Q: What does r2SCAN+rVV10 give for Pa2O2Se2S (R-3m)?
A: The n(Pa 6d) per atom summed over filled states is 2.0, the occupied Pa 6d band center relative to the valence band maximum is -4.08 eV, the n(Pa 5f) per atom summed over filled states is 1.6, the occupied Pa 5f band center relative to the valence band maximum is -2.38 eV, the n(O 2p) per atom summed over filled states is 4.5 and the occupied O 2p band center relative to the valence band maximum is -4.77 eV.

Task: estimate the r2SCAN+rVV10 result for PbGeS3 (P21/c).
Answer: n(Pb 6s) per atom summed over filled states 1.9, occupied Pb 6s band center relative to the valence band maximum -6.64 eV, n(Pb 6p) per atom summed over filled states 1.5, n(Ge 4s) per atom summed over filled states 1.2, occupied Ge 4s band center relative to the valence band maximum -10.08 eV and n(Ge 4p) per atom summed over filled states 2.2

Q: What does r2SCAN meta-GGA give for LaLuS3 (Cmcm)?
A: The n(S 3p) per atom summed over filled states is 4.7 and the occupied S 3p band center relative to the valence band maximum is -2.23 eV.

Task: estimate the r2SCAN meta-GGA result for SrFe4Si6 (I-42m).
Answer: n(Fe 3d) per atom summed over filled states 7.0, occupied Fe 3d band centre relative to E_F -2.06 eV, n(Si 3p) per atom summed over filled states 2.8 and occupied Si 3p band centre relative to E_F -3.46 eV

Task: estimate the r2SCAN meta-GGA result for Pt6GaSi (I-42m).
Answer: n(Si 3p) per atom summed over filled states 2.6 and occupied Si 3p band centre relative to E_F -5.61 eV

Q: What does r2SCAN meta-GGA give for IrPtCuGa (F-43m)?
A: The n(Ga 4s) per atom summed over filled states is 1.2, the occupied Ga 4s band centre relative to E_F is -7.81 eV, the n(Ga 4p) per atom summed over filled states is 2.4 and the occupied Ga 4p band centre relative to E_F is -4.72 eV.

Task: estimate the r2SCAN meta-GGA result for La2Au4ZnSn (P-3m1).
Answer: n(Zn 3d) per atom summed over filled states 10, occupied Zn 3d band centre relative to E_F -7.47 eV, n(Sn 5s) per atom summed over filled states 1.5, occupied Sn 5s band centre relative to E_F -7.30 eV, n(Sn 5p) per atom summed over filled states 3.0 and occupied Sn 5p band centre relative to E_F -2.60 eV

Task: estimate the r2SCAN meta-GGA result for Ti4CBi2N (P-3m1).
Answer: n(Ti 3d) per atom summed over filled states 2.8, occupied Ti 3d band centre relative to E_F -2.40 eV, n(C 2p) per atom summed over filled states 3.4, occupied C 2p band centre relative to E_F -3.64 eV, n(Bi 6s) per atom summed over filled states 1.7 and occupied Bi 6s band centre relative to E_F -11.77 eV

Task: estimate the r2SCAN meta-GGA result for Ti4NbNi4P4 (I4/m).
Answer: n(Ti 3d) per atom summed over filled states 3.0, occupied Ti 3d band centre relative to E_F -2.24 eV, n(Nb 4d) per atom summed over filled states 4.5, occupied Nb 4d band centre relative to E_F -2.30 eV, n(Ni 3d) per atom summed over filled states 8.9 and occupied Ni 3d band centre relative to E_F -2.39 eV

Q: What does r2SCAN+rVV10 give for FrLuCuS3 (Cmcm)?
A: The n(Lu 5d) per atom summed over filled states is 2.0, the n(Lu 4f) per atom summed over filled states is 14, the occupied Lu 4f band centre relative to E_F is -3.90 eV, the n(Cu 3d) per atom summed over filled states is 9.5, the occupied Cu 3d band centre relative to E_F is -2.55 eV and the n(S 3p) per atom summed over filled states is 4.8.

Task: estimate the r2SCAN meta-GGA result for ScFe4Zn8 (I4/mmm).
Answer: n(Sc 3d) per atom summed over filled states 2.1, occupied Sc 3d band centre relative to E_F -1.83 eV, n(Fe 3d) per atom summed over filled states 6.9, occupied Fe 3d band centre relative to E_F -2.54 eV, n(Zn 3d) per atom summed over filled states 10 and occupied Zn 3d band centre relative to E_F -7.45 eV

Task: estimate the r2SCAN meta-GGA result for CaCu2In (Pmma).
Answer: n(Cu 3d) per atom summed over filled states 9.8, occupied Cu 3d band centre relative to E_F -3.09 eV, n(In 5s) per atom summed over filled states 1.5, occupied In 5s band centre relative to E_F -5.62 eV, n(In 5p) per atom summed over filled states 2.8 and occupied In 5p band centre relative to E_F -2.36 eV

Q: What does r2SCAN+U give for Cr3B7O13I (F-43c)?
A: The n(I 5p) per atom summed over filled states is 5.5 and the occupied I 5p band center relative to the valence band maximum is -3.04 eV.

Q: What does r2SCAN meta-GGA give for Ir6Al2B (Fm-3m)?
A: The n(Ir 5d) per atom summed over filled states is 7.9, the occupied Ir 5d band centre relative to E_F is -3.26 eV, the n(Al 3p) per atom summed over filled states is 2.1, the occupied Al 3p band centre relative to E_F is -4.54 eV, the n(B 2p) per atom summed over filled states is 2.6 and the occupied B 2p band centre relative to E_F is -5.93 eV.

Task: estimate the r2SCAN meta-GGA result for Y3Ni7Zn2 (R-3m).
Answer: n(Y 4d) per atom summed over filled states 2.4, occupied Y 4d band centre relative to E_F -2.54 eV, n(Ni 3d) per atom summed over filled states 8.9, occupied Ni 3d band centre relative to E_F -1.89 eV, n(Zn 3d) per atom summed over filled states 9.9 and occupied Zn 3d band centre relative to E_F -7.53 eV

Q: What does r2SCAN+U give for Fe2TeO6 (P42/mnm)?
A: The n(Fe 3d) per atom summed over filled states is 5.6, the occupied Fe 3d band center relative to the valence band maximum is -5.74 eV, the n(Te 5s) per atom summed over filled states is 0.7, the occupied Te 5s band center relative to the valence band maximum is -10.02 eV, the n(Te 5p) per atom summed over filled states is 1.2 and the occupied Te 5p band center relative to the valence band maximum is -5.80 eV.